Simulation summary

Task: estimate the r2SCAN+rVV10 result for PdTeO3 [C2/m, No. 12] (remark: without LO-TO splitting).
Answer: maximum zone-center phonon frequency (no LO-TO splitting) 741 cm⁻¹